Computed values

[PBEsol] silver lead tin chloride Ag2PbSnCl6 (R3) (remark: doubtful): harmonic mean of the directional hole effective masses = 1.400 m₀
[PBEsol] scandium indium gallium nitride Sc2InGa2N5 (I4mm) (remark: doubtful): average high-frequency dielectric constant = 10.69, static refractive index n(0) averaged over directions = 3.269
[HSE06] Sc2IrAg intermetallic (Fm-3m): calculated energy gap = 0.00 eV
[r2SCAN-L] Mg2AuRh intermetallic (Fm-3m): average volume per atom = 16.0 A^3/atom
[optB88-vdW] ordered Ba0.375Sr0.625Sn2 (Pm) (remark: doubtful: it includes the strain energy of another functional's geometry): mixing energy relative to BaSn2 and SrSn2 in the Pnma structure = 23.72 meV per atom
[HSE06] ordered Rb0.6Li0.4I (Immm): calculated energy gap = 4.51 eV
[MACE-MPA-0 (machine-learned potential)] WPt intermetallic (Pmma): average volume per atom = 15.4 A^3/atom
[GFN1-xTB (tight binding)] Ge2Si (P-3m1), +1.5% biaxial strain in the (0001) plane, other dimensions held: energy relative to the unstrained structure = 5.536 meV per atom, average in-plane stress (σxx + σyy)/2 (tensile > 0) = 2.418 GPa
[r2SCAN] SrInClBr2 (P21/m), +2.4% biaxial strain in the (001) plane, other dimensions held: lowest optical phonon frequency at Γ (imaginary shown as negative) = 26.20 cm⁻¹, average high-frequency dielectric constant = 3.372, static refractive index n(0) averaged over directions = 1.836
[PET-MAD-S 1.6+D3(BJ) (machine-learned potential)] sodium lithium bismuth bromide NaLi2BiBr6 (R-3), +0.75% biaxial strain in the (0001) plane: energy relative to the unstrained structure = 0.406 meV per atom, average in-plane stress (σxx + σyy)/2 (tensile > 0) = 0.307 GPa
[GW (G0W0@r2SCAN)] InSe (R-3m): calculated direct band gap = 1.371 eV [measured: InSe (hexagonal layered): smallest direct gap 1.4 eV]
[r2SCAN] CsRb2At3 (P-3m1), -0.5% biaxial strain in the (0001) plane: unit-cell edge length a = 5.414 Å, unit cell dimension c = 13.45 Å, crystal density = 4.541 g cm⁻³, average distance from each atom to its closest neighbor = 3.823 Å, shortest Cs nearest-neighbour distance = 3.946 Å, d_max from Cs to its first coordination shell = 3.946 Å
[r2SCAN] ordered Mg0.6Zn0.2Cd0.2 (Imm2), at 2 GPa: density of electronic states g(E) within roughly 0.2 eV on either side of the Fermi level = 0.270 states/eV per atom
[r2SCAN] CrRh2Sn intermetallic (I4/mmm), +1% uniaxial strain along [110]: net magnetization = 0.00 μ_B/atom
[PBEsol] CuPSe (Pmn21): lowest optical phonon frequency at Γ (imaginary shown as negative) = 83.50 cm⁻¹
[HSE12s] InSbSeTe2 (C2/m): calculated energy gap = 0.26 eV
[optB86b-vdW] NaLiCoSnO4 (P2/m): largest atomic spin magnetic moment = 2.558 Bohr magnetons
[LDA] HgSiF6 (R-3): average volume per atom = 11.7 A^3/atom
[PET-OMat-S (machine-learned potential)] strontium silver silicide SrAgSi (P63/mmc): formation energy from the elements = -0.33 eV per atom
[HSE06] Co2SbAsSe2 (P21), on the lattice of Co2SbAsS2 (remark: without LO-TO splitting): ω_max(Γ) = 368 cm⁻¹
[HSE06] RuAg (Pm-3m): calculated energy gap = 0.00 eV
[MS2] LaAuSn (F-43m): calculated direct band gap = 0.590 eV
[r2SCAN] ordered InCl0.4Br0.6 (C2/m): formation energy from the elements = -0.84 eV per atom
[rMS-RPBEl] Ti2RuZn intermetallic (P4/mmm): calculated energy gap = 0.00 eV
[mBEEF] TiFeNiAl intermetallic (F-43m), +3% biaxial strain in the (001) plane: average volume per atom = 12.7 A^3/atom
[LDA] ordered MgSe0.5Te0.5 (P4/mmm): C33 = 127.6 GPa, C44 = 36.84 GPa, νH = 0.221, polycrystalline longitudinal elastic wave velocity vl = 5.017 km s⁻¹, transverse sound velocity vt of the polycrystalline aggregate = 3.002 km s⁻¹, elastic-constant Debye temperature TD = 348.3 K
[HISS] Zr3S2Se4 (P-3m1), +2% biaxial strain in the (0001) plane, other dimensions held: calculated direct band gap = 1.978 eV
[WC] lanthanum nickel phosphide LaNi2P2 (I4/mmm), at 6 GPa: density of electronic states g(E) within roughly 0.2 eV on either side of the Fermi level = 0.362 states/eV per atom
[DD-RSH-CAM] ordered CdS0.75Se0.25 (Amm2): calculated energy gap = 2.32 eV
[PBEsol] SrLaPS (R3m): calculated direct band gap = 0.925 eV
[r2SCAN] SnPbCd2SeTe3 (Pm): average volume per atom = 34.4 A^3/atom
[LDA] La2IrTe (R-3m) (remark: doubtful: it includes the strain energy of another functional's geometry): formation energy from the elements = -1.11 eV per atom